Calculated properties

compound  symmetry  functional  result
InLaCa  #194  r²SCAN  absolute value of eQV_zz/h at the lanthanum nucleus 27.0 MHz; highest La NQR frequency 5.79 MHz; principal component of the electric field gradient at the indium site -0.64 ×10²¹ V/m²; asymmetry parameter of the electric field gradient at In 0.00; absolute value of eQV_zz/h at the indium nucleus 11.9 MHz; highest In NQR frequency 1.98 MHz
Ca8Ag2Ga  C2/m  r²SCAN  C44 12.8 GPa; C55 7.4 GPa; C66 11.2 GPa; C15 -5.4 GPa; C25 -0.7 GPa; C35 -0.2 GPa
CsPuAs₂O₈  #147  r2SCAN+U  heat of formation -2.02 eV per atom
Rh₈Fe  #139  r²SCAN  total magnetic moment per atom 0.21 μB/atom
C11H11F3N2O4S  P-1  r2SCAN+rVV10  occupation n_2p per C atom 2.7; normalized first moment of the occupied C 2p projected density of states about the VBM -5.47 eV; occupation n_1s per H atom 0.6; normalized first moment of the occupied H 1s projected density of states about the VBM -6.67 eV; occupation n_2p per O atom 4.7; normalized first moment of the occupied O 2p projected density of states about the VBM -4.25 eV
Ca3IrIn  Fmmm  r²SCAN  occupation n_5d per Ir atom 8.8; iridium 5d band centre (filled states only, Fermi level at zero) -1.86 eV; occupation n_5s per In atom 1.5; indium 5s band centre (filled states only, Fermi level at zero) -5.38 eV; occupation n_5p per In atom 3.0; indium 5p band centre (filled states only, Fermi level at zero) -1.52 eV
SrGeIrO₆  #163  r²SCAN  average volume of strontium atoms by Bader partitioning 17.6 Å^3; average volume of germanium atoms by Bader partitioning 6.2 Å^3; average volume of iridium atoms by Bader partitioning 10.8 Å^3; average volume of oxygen atoms by Bader partitioning 14.4 Å^3
ZnCa₂Ge₂  #12  r²SCAN  C11 97.1 GPa; C12 36.7 GPa; C13 28.9 GPa; C22 113 GPa; C23 22.2 GPa; C33 118 GPa
V5O12  P21/c  r2SCAN+U  C44 29.6 GPa; C55 28.3 GPa; C66 44.6 GPa; C15 7.5 GPa; C25 9.3 GPa; C35 2.3 GPa
C₄H₁₀CuIN₂  #12  HSE  computed electronic band gap 3.87 eV
TbCuSO₇H₃  #62  r2SCAN+U  non-4f contribution to the total magnetic moment 1 μB per formula unit; μ₀M (excl. 4f moments) 0.085 T
Y3Rh2Au  P4/mmm  r²SCAN  intensity reflection coefficient at 450 nm 34 %; intensity reflection coefficient at 550 nm 43 %; intensity reflection coefficient at 633 nm 56 %; intensity reflection coefficient at 650 nm 58 %